DFT results

rVV10 predicts that Al5N4As (R-3m, rhombohedral) (remark: doubtful: it includes the strain energy of another functional's geometry) has an energy of formation of -0.83 eV/atom.